non-crystalline In–Ga–Zn oxide with [In]:[Ga]:[Zn] = 10:1:1, O atom (bonded to 4 In; 2.81 Å from the defect) at an O vacancy holding one H (charge +1; as H on metal; the missing O was bonded to 2 In and 1 Ga; nearest metals In at 1.8 Å, In at 2.2 Å, Ga at 2.8 Å, In at 3.2 Å and In at 3.6 Å)
functional: HSE06 on r2SCAN geometries
remark: such values missed their lab check; a learned potential made the glass
oxygen-17 quadrupolar coupling C_Q: 3.06 MHz

monoclinic HfO₂, oxygen-site sulfur complexed with hafnium-site calcium (S_O–Ca_Hf), ground-state configuration in each charge state
functional: DFT-r2SCAN
remark: its two charges lie on unlike sites or axes; not checked against measurements
(2+/0) transition level above the valence band: 1.14 eV
pressure coefficient of the (+2/0) charge transition level with respect to the valence band edge: 7 meV/GPa
pressure coefficient of the depth of the (+2/0) charge transition level below the conduction band edge: -1 meV/GPa

Ni substituting for one Ti atom 2.8 Å beneath the Si/Ti-terminated (131) surface of C54 TiSi₂, axes chosen so that a < b < c
functional: r2SCAN+rVV10 on rescaled rev-vdW-DF2 geometries
remark: the same calculation in rev-vdW-DF2 missed its lab check on pure metals
Ni-for-Ti replacement energy (reference states: ferromagnetic solid for Ni, elemental solid for Ti): 2.14 eV
impurity segregation energy, E(this site) − E(same site type 4.6 Å deep): 0.19 eV

ZB GaAs, gallium-site beryllium complexed with arsenic on the gallium site (Be_Ga–As_Ga), charge 0, Cs symmetry, local vibrational mode: the 2nd highest of 3
functional: PBEsol at r2SCAN's lattice
vibrational wavenumber in the harmonic approximation using a cell with 64 sites and a single k point: 505 cm^-1

m-ZrO₂, zirconium-site yttrium complexed with oxygen-site chlorine (Y_Zr–Cl_O), ground-state configuration in each charge state
functional: DFT-HSE06
remark: the supercell may bias an open shell's anisotropy; unreliable, as a carrier is only weakly bound; not checked against measurements
lowest principal value of the elastic dipole tensor for q = -1, E_F = E_VBM (positive = expansive): 6.5 eV
second-largest principal value of the elastic dipole tensor P_ij at q = -1 with the Fermi level at the valence band edge (positive sign for expansion): 17.3 eV
highest principal component of the elastic dipole tensor, P_max (charge state -1, Fermi level at the valence band maximum, positive for expansion of the host): 28.6 eV

V_O + Cl near the interface of o-Hf₀.₅Zr₀.₅O₂(100) on amorphous Al₂O₃, 0.0 Å from interface 1 on the amorphous Al₂O₃ side
functional: DFT-HSE06
remark: one site in one model; one charge is only metastable; this method missed its lab check
ε(-2/-3) − E_VBM (orthorhombic Hf₀.₅Zr₀.₅O₂): 5.84 eV

additional zinc atom in an amorphous SiOCN matrix containing 11% hydrogen, charge +2, Fermi level at the gap centre, ⟨lowest-energy site⟩ averaged over the simulation cells
functional: DFT-r2SCAN
remark: not checked against measurements; the glass is a bond-switching model
incorporation energy with respect to bulk Zn: 3.26 eV
dissolution energy with respect to a free Zn atom: 1.78 eV

wurtzite GaN in P63mc, B on Ga's site next to Mn on Ga's site, charge +2, spin 1, about Cs symmetry, nucleus: B with 3 N at 1.53 Å, part of the defect, 3.64 Å from the atom with the most spin
functional: DFT-HSE06
remark: in a test radical the isotropic part was over 25% off the all-electron value
principal ¹¹B hyperfine coupling constant of smallest magnitude: -0.65 MHz
boron-11 HFC principal value (second largest in magnitude): -0.68 MHz
largest-magnitude principal value of the ¹¹B hyperfine tensor: 0.97 MHz
core contribution to A_iso(¹¹B): -0.05 MHz

pristine Ag(111), ordered monolayer of the phosphonic acid C12H27O3P (R-PO(OH)2 → RPO3* + H2, R = dodecyl), packing density 3.97 molecules/nm², 2 per supercell
functional: rev-vdW-DF2
remark: this kind of calculation missed its lab check; such changes were mostly too negative
work function shift relative to the uncoated surface: 0.51 eV

reaction Ti(CH3)Cl3* → TiCl3* + CH3* on Al-terminated γ-TiAl(110) precovered with 3.7 CH3CH(CH2)CH3 per nm², periodic surface cell of 1.37 square nanometres
functional: harmonic transition-state theory on rev-vdW-DF2
remark: this method missed its lab check on clean surfaces' barriers; the saddle has no imaginary mode on a rigid slab; the layer rearranges into a higher form than its reference, and a lower one may exist; may include a further rebuilding of the surface; any barrier to entering the layer is left out; may be too fast, as any rise to the separated fragments isn't counted
log10(s_r) at 300 °C, with s_r the reactive sticking coefficient without blocking by the layer: -9.2

TiN(111), with a full layer of NH in the places of the next N, band of the Mo-N stretch of N bonded to Mo and three Ti (mixed with the symmetric Ti-N stretch of N bonded to Mo and three Ti; one mode per cell) at the reacting site after the step N-H* + MoO2Cl2 → N-MoO2Cl* + HCl, 0.9 nm² cell
functional: rev-vdW-DF2
remark: not checked against measurements; an idealized termination; the product may have lower forms
out-of-plane IR intensity per cell: 76 km/mol

CH₂CHNCH₂(ads) → CH₂NCHCH(ads) + H(ads) on Al-terminated Ni₂Al₃(101̄1)
functional: harmonic transition-state theory on RPBE//rev-vdW-DF2
log10 k_fwd (s⁻¹) at 200 °C: 0.3
log10 k_fwd (s⁻¹) at 300 °C: 2.5
log10 k_fwd (s⁻¹) at 400 °C: 4.1
log₁₀(k_−1/s⁻¹), reverse step, per site with θ = 1 for each reacting adsorbate, T = 300 °C: 3.9
log10 of the probability of reaction per surface impingement from the gas at 300 °C: 0.0

MoSi₂ in #139, oxygen diffusing interstitially, highest TS for 2D diffusion in the (001) plane, O coordination: 2 Si + 1 Mo
functional: DFT-r2SCAN
q_Bader(O): -1.66 e
QTAIM atomic basin volume of O: 9.3 Å^3

Si2Cl6 adsorbed on Co/Si-terminated CoSi(100) precovered with 2.6 acac per nm², 1.56 nm² cell, acac: acetylacetonate
functional: RPBE//rev-vdW-DF2
remark: the same calculation in rev-vdW-DF2 missed its lab check on clean surfaces; an adsorbed state may be short-lived; the clean surface's cell may differ in width; it binds differently on the clean surface
change in adsorption energy relative to the clean surface (positive = weaker binding): 0.11 eV

amorphous oxide of In and Ga in the atomic ratio 1:1, O atom (bonded to 2 In and 1 Ga; 2.88 Å from the defect) at an O vacancy holding two H (charge 0; as two H on metals; the missing O was bonded to 2 In and 2 Ga; nearest metals Ga at 2.2 Å, Ga at 2.2 Å, In at 2.3 Å, In at 2.8 Å and In at 3.4 Å)
functional: LAK on r2SCAN geometries
remark: such values missed their lab check; a learned potential made the glass
oxygen-17 quadrupolar coupling C_Q: 5.73 MHz

zinc-blende GaSb in #216, antimony-site iodine (I_Sb)
functional: DD-RSH-CAM
remark: a further charge may be stable
maximum stable charge state, q_max: 2 e